Simulation summary

gaseous Hf(GeH3)Cl3, name: trichloro(germyl)hafnium by binary-encounter-Bethe (BEB) theory on G0W0 levels//ωB97X-D3(BJ) (remark: not checked against measurements) -> peak total electron-impact ionization cross section 19.0 Å², electron energy at the peak of the ionization cross section 65 eV
gaseous SnCl2(NCMe), name: (acetonitrile)dichlorotin by binary-encounter-Bethe (BEB) theory on Hartree-Fock orbitals with an ωB97M-V threshold (remark: this method missed its lab check) -> peak total electron-impact ionization cross section 15.9 Å²
gaseous PbF, name: lead monofluoride by binary-encounter-Bethe (BEB) theory on Hartree-Fock orbitals with an ωB97M-V threshold (remark: this method missed its lab check; too low, as an outer core shell is left out) -> peak total electron-impact ionization cross section 4.87 Å²
gaseous Ta(NEt)I3, name: (ethylimido)triiodotantalum by binary-encounter-Bethe (BEB) theory on G0W0 levels//ωB97X-D3(BJ) (remark: not checked against measurements) -> peak total electron-impact ionization cross section 29.2 Å², electron energy at the peak of the ionization cross section 60 eV
gaseous TaH2F2, name: difluorodihydridotantalum by binary-encounter-Bethe (BEB) theory on G0W0 levels//ωB97X-D3(BJ) (remark: not checked against measurements) -> peak total electron-impact ionization cross section 7.97 Å², electron energy at the peak of the ionization cross section 86 eV
gaseous P(SiMe3)Cl2, name: dichloro(trimethylsilyl)phosphine by binary-encounter-Bethe (BEB) theory on Hartree-Fock orbitals with an ωB97M-V threshold (remark: this method missed its lab check) -> peak total electron-impact ionization cross section 21.1 Å²
gaseous Mn(iPr-amd)2, name: bis(N,N'-diisopropylacetamidinato)manganese by binary-encounter-Bethe (BEB) theory on Hartree-Fock orbitals with an ωB97M-V threshold (remark: not checked against measurements; its ionization threshold is unsure) -> peak total electron-impact ionization cross section 51.8 Å², electron energy at the peak of the ionization cross section 78 eV
gaseous SiHClBr2, name: dibromochlorosilane by binary-encounter-Bethe (BEB) theory on G0W0 levels//ωB97X-D3(BJ) (remark: this method missed its lab check) -> peak total electron-impact ionization cross section 14.9 Å²
gaseous n-C5H12, name: pentane by binary-encounter-Bethe (BEB) theory on G0W0 levels//ωB97X-D3(BJ) (remark: this method missed its lab check) -> peak total electron-impact ionization cross section 15.0 Å²
gaseous In(NMe3), name: (trimethylamine)indium by binary-encounter-Bethe (BEB) theory on Hartree-Fock orbitals with an ωB97M-V threshold (remark: this method missed its lab check) -> peak total electron-impact ionization cross section 15.8 Å²
gaseous ReOF, name: fluorooxorhenium by binary-encounter-Bethe (BEB) theory on G0W0 levels//ωB97X-D3(BJ) (remark: not checked against measurements) -> peak total electron-impact ionization cross section 8.01 Å², electron energy at the peak of the ionization cross section 86 eV
gaseous AlH2(NEtMe2), name: (ethyldimethylamine)dihydridoaluminium by binary-encounter-Bethe (BEB) theory on Hartree-Fock orbitals with an ωB97M-V threshold (remark: this method missed its lab check) -> peak total electron-impact ionization cross section 17.1 Å²
gaseous TeMeBr, name: bromo(methyl)tellurium by binary-encounter-Bethe (BEB) theory on Hartree-Fock orbitals with an ωB97M-V threshold (remark: this method missed its lab check) -> peak total electron-impact ionization cross section 12.2 Å²
gaseous SnH2(PH3), name: dihydrido(phosphine)tin by binary-encounter-Bethe (BEB) theory on Hartree-Fock orbitals with an ωB97M-V threshold (remark: this method missed its lab check) -> peak total electron-impact ionization cross section 10.5 Å²
gaseous GaF3(C2H4), name: (ethylene)trifluorogallium by binary-encounter-Bethe (BEB) theory on G0W0 levels//ωB97X-D3(BJ) (remark: this method missed its lab check) -> peak total electron-impact ionization cross section 11.0 Å²
gaseous BMe2(NC4H8), name: dimethyl(pyrrolidino)borane by binary-encounter-Bethe (BEB) theory on Hartree-Fock orbitals with an ωB97M-V threshold (remark: this method missed its lab check) -> peak total electron-impact ionization cross section 19.6 Å²
gaseous Se(vinyl)2, name: divinylselenium by binary-encounter-Bethe (BEB) theory on Hartree-Fock orbitals with an ωB97M-V threshold (remark: this method missed its lab check) -> peak total electron-impact ionization cross section 13.7 Å²
gaseous LaH(OEt)2, name: diethoxohydridolanthanum by binary-encounter-Bethe (BEB) theory on Hartree-Fock orbitals with an ωB97M-V threshold (remark: not checked against measurements) -> peak total electron-impact ionization cross section 19.8 Å², electron energy at the peak of the ionization cross section 76 eV
gaseous SeO3, name: selenium trioxide by binary-encounter-Bethe (BEB) theory on Hartree-Fock orbitals with an ωB97M-V threshold (remark: this method missed its lab check) -> peak total electron-impact ionization cross section 6.29 Å²
gaseous HfClBr, name: bromochlorohafnium by binary-encounter-Bethe (BEB) theory on G0W0 levels//ωB97X-D3(BJ) (remark: not checked against measurements; spin-contaminated) -> peak total electron-impact ionization cross section 13.0 Å², electron energy at the peak of the ionization cross section 60 eV
gaseous PtBr(CO)2, name: bromodicarbonylplatinum by binary-encounter-Bethe (BEB) theory on G0W0 levels//ωB97X-D3(BJ) (remark: not checked against measurements) -> peak total electron-impact ionization cross section 16.5 Å², electron energy at the peak of the ionization cross section 76 eV
gaseous IrCp(C2Me2)(CO), name: (2-butyne)(carbonyl)(cyclopentadienyl)iridium by binary-encounter-Bethe (BEB) theory on G0W0 levels//ωB97X-D3(BJ) (remark: not checked against measurements) -> peak total electron-impact ionization cross section 33.8 Å², electron energy at the peak of the ionization cross section 72 eV
gaseous AsOCl2, name: dichlorooxoarsenic by binary-encounter-Bethe (BEB) theory on G0W0 levels//ωB97X-D3(BJ) (remark: this method missed its lab check) -> peak total electron-impact ionization cross section 11.4 Å²
gaseous B(OEt)3, name: triethoxyborane (TEB) by binary-encounter-Bethe (BEB) theory on G0W0 levels//ωB97X-D3(BJ) (remark: this method missed its lab check) -> peak total electron-impact ionization cross section 24.3 Å²